First-principles data

PBEsol ΔSCF on r2SCAN+rVV10 geometries predicts that a surface W atom (bonded to 2 O and 10 W, and to N of the adsorbate; 1.1 Å below the adsorbate-free surface's top heavy atom) beside the adsorbed product of the step N2H4 → NHNH2* + H* (N2H4 dissociates at a bond to H) on p(2×1)-O/W(110) (0.5 ML, threefold hollow) (areal coverage of 0.88 per square nanometer) (remark: its lab check passed, but had no case like this; the product may have lower forms) has an E$_{B}$(W 4f7/2) (E$_{F}$ = 0, calibrated to one experimental line) of 31.80 eV and a W 4f7/2 relative binding energy (substrate line set to zero) of 0.41 eV.